Q: What does PET-OMAD-S (machine-learned potential) give for monoclinic CaAsP2 (C2/m)?
A: The bulk modulus is 50 GPa.

Task: estimate the HSE06@PBE result for a (11-20)-oriented surface of trigonal ZnMgSSe (P3m1) (film thickness 8.1 Å).
Answer: electron affinity 3.3 eV

Q: What does DFT-PBEsol give for monoclinic Nb3TaAsP3 (Cm) (remark: doubtful)?
A: The density of states within about 0.2 eV of the Fermi level is 0.140 states/eV per atom.

Task: estimate the RPBE result for tetragonal Al2CoCu (P4/mmm) (remark: doubtful: it includes the strain energy of another functional's geometry).
Answer: formation energy -0.3 eV/atom